Task: estimate the r²SCAN result for ScPt4Al [I4/mmm, #139].
Answer: G 91 GPa and elastic modulus 238 GPa

Task: estimate the r²SCAN result for Mn4VN5 [I-4, #82].
Answer: G 53 GPa and elastic modulus 141 GPa

Q: What does r²SCAN give for AgNbO3 [R-3, #148]?
A: The G is 19 GPa and the elastic modulus is 54 GPa.

Task: estimate the r²SCAN result for Sr3Cd2P2Se2 [R-3m, #166].
Answer: G 34 GPa and elastic modulus 83 GPa

Task: estimate the r²SCAN result for Cu18MnIn9Ga7HfO36 [P3m1, #156].
Answer: G 44 GPa and elastic modulus 120 GPa

Q: What does r²SCAN give for HfTiSi3Se [Cmcm, #63]?
A: The G is 58 GPa and the elastic modulus is 134 GPa.

Task: estimate the r²SCAN result for Pt14CuGe [P2/m, #10].
Answer: G 51 GPa and elastic modulus 144 GPa

Task: estimate the r2SCAN+rVV10 result for Ba7Bi2O12 [R32, #155].
Answer: G 35 GPa and elastic modulus 91 GPa

Task: estimate the r²SCAN result for Ti3C2S2 [R-3m].
Answer: G 49 GPa and elastic modulus 118 GPa

Task: estimate the r²SCAN result for ZnGa2GeAsP3 [Cmc2_1, #36].
Answer: G 54 GPa and elastic modulus 132 GPa

Q: What does r²SCAN give for Ti5B2C3 [Cmmm, #65]?
A: The G is 174 GPa and the elastic modulus is 417 GPa.

Task: estimate the r2SCAN+U result for Cu3VO4 [R3c, #161].
Answer: G 12 GPa and elastic modulus 31 GPa

Q: What does r²SCAN give for K2Y3BO4N2 [R-3m, #166]?
A: The G is 46 GPa and the elastic modulus is 118 GPa.

Q: What does r2SCAN+U give for LaBi8Fe7(BO3)16 [P-1, #2]?
A: The G is 58 GPa.

Q: What does r2SCAN+rVV10 give for KNbW6S14 [P-6, #174]?
A: The G is 24 GPa and the elastic modulus is 59 GPa.

Q: What does r²SCAN give for Hf11N15 [C2/m, #12]?
A: The G is 105 GPa and the elastic modulus is 263 GPa.

Task: estimate the r²SCAN result for NaGdOs3Si3 [P4/nmm, #129].
Answer: G 55 GPa and elastic modulus 140 GPa

Task: estimate the r2SCAN+rVV10 result for As2Te3 [P-3c1, #165].
Answer: G 12 GPa and elastic modulus 31 GPa

Q: What does r²SCAN give for Sr2CoMnSi2O10 [P2_1, #4]?
A: The G is 65 GPa and the elastic modulus is 159 GPa.

Task: estimate the r2SCAN+rVV10 result for ordered ThTe1.5Se0.5 [P2_1/m, #11].
Answer: G 32 GPa and elastic modulus 85 GPa

Task: estimate the LDA result for Zr2W3Re [R-3m, #166].
Answer: G 90 GPa and elastic modulus 240 GPa

Task: estimate the r2SCAN+rVV10 result for HgIn2SnS6 [I4_1/amd, #141].
Answer: G 21 GPa and elastic modulus 57 GPa

Q: What does r2SCAN+U give for CaMn(PO4)2 [C2/m, #12]?
A: The G is 63 GPa and the elastic modulus is 153 GPa.

Task: estimate the r²SCAN result for Hf5Ta2N10 [C2/m, #12].
Answer: G 83 GPa and elastic modulus 209 GPa